Computed values

With r2SCAN+rVV10, we obtain for the etch step Br2(g) → Br (on a further Ge) + Br (on the site's own Ge), with the surface's Ge-Ge and Ge-Ge (the named bond) parted (the first reaction of Br2 near the Ge-Ge back bond of (*Ge)2GeF2; once the site has reacted with 1 F2) on Ge(111):F with one F per top Ge (surface area of 1.25 nm² per cell) (remark: this method missed its lab check on barriers; an adsorbed atom starts beneath the surface; another bond may react more easily) an activation barrier (from the adsorbed state) of 0.88 eV, a transition-state energy (relative to the separated reactants) of 0.57 eV, a reverse barrier of 1.41 eV and an overall barrier (largest rise from any state to a later one) of 0.88 eV.
Calculations on the reaction O-Zr(C5H5)(NMe2)2* + H2 → O-ZrH(C5H5)(NMe2)* + HNMe2 (co-reactant's ligand exchange; following O-H* + ZrCp(NMe2)3 → O-Zr(C5H5)(NMe2)2* + HNMe2; the grafted Zr is bonded to one O of the surface) on α-cristobalite SiO2(101) with 4.9 single silanols per nm² (1.63 nm² cell) with HSE06-D3(BJ)//r2SCAN+rVV10 with a ωB97M-V cluster correction (remark: r2SCAN+rVV10 missed its lab check on barriers) yield an activation barrier (from the adsorbed state) of 1.13 eV and a transition-state energy (relative to the separated reactants) of 1.03 eV.
Calculations on the etch step (*Si)(*SiH)2SiH + H2O(g) + H2O(g) → (*SiH)2SiH(OH) + *SiH + H2O(g) (H2O breaking the Si-Si back bond, with a second H2O as the proton's relay) on H/Si(110) at a coverage of one H on every top-layer Si atom (simulation cell of 1.25 nm²) with HSE06-D3(BJ)//r2SCAN+rVV10 (remark: r2SCAN+rVV10 missed its lab check on barriers; a higher saddle may lie on the way; a lower path may exist; the saddle covers only a later part of the step) yield an activation barrier (from the adsorbed state) of 1.78 eV and a transition-state energy (relative to the separated reactants) of 1.28 eV.
With HSE06-D3(BJ)//r2SCAN+rVV10, we obtain for the etch step (*N)2SiF2 + PF3(g) → (*N)SiF3 + *N(PF2) (PF3 breaking the Si-N back bond; once the site has reacted with 1 HF; the site also has a dative bond to *NH2) on β-Si₃N₄(0001) with surface group densities of 6.0 nm⁻² for NH₂ and 6.0 nm⁻² for NH (simulation cell of 1.50 nm²) (remark: r2SCAN+rVV10 missed its lab check on barriers; other bonds change too) an activation barrier (from the adsorbed state) of 2.34 eV, a transition-state energy (relative to the separated reactants) of 1.94 eV and a reverse barrier (from an intermediate) of 1.48 eV.
Calculations on the reaction O-GaEt2* + H2O2 → O-GaEt(OEt)* + H2O (oxidant's insertion; following O-H* + GaEt3 → O-GaEt2* + C2H6; the grafted Ga is bonded to one O and one OH of the surface) on hydroxylated β-Ga2O3(010), with 5.8 terminal OH and 5.8 bridging OH per nm² (1.37 nm² cell) with ωB97M-V//r2SCAN+rVV10 (remark: not checked against measurements; a higher saddle may lie on the way; a lower path may exist; a structure isn't fully relaxed; the barrier may be largely the molecule's release from another site) yield an activation barrier (from the adsorbed state) of 2.06 eV, a transition-state energy (relative to the separated reactants) of 0.94 eV and a reverse barrier (from the adsorbed products) of 5.89 eV.